Computed values

r²SCAN+U predicts that Fe2Al2Sb2O9 in Pbam, no. 55 has a phonon mean free path at 50% cumulative lattice thermal conductivity at 300 K (BTE, r2SCAN+U) of 113.9 nm and a four-phonon scattering fraction for heat-carrying modes at 300 K from the Boltzmann transport equation with r2SCAN+U of 4.2 %. r2SCAN meta-GGA predicts that the (10-13) face of Nb2CH in P3m1, no. 156 has a surface energy γ of 2.29 J/m². r²SCAN with the gap of HSE06, with independent particles gives BiInTeO6 in P312, no. 149 a thin-film extinction coefficient (k) at λ = 633 nm of 0.00 and a film refractive index at 633 nm of 2.19. Experiment gives Ca2FeAlO5 (Ima2) a formation enthalpy of -5070 kJ/mol for Ca4Al2Fe2O10, or -2.919 eV/atom (298 K). r²SCAN+U gives Ca2FeAlO5 in Ima2 an enthalpy of formation of -2.92 eV/atom.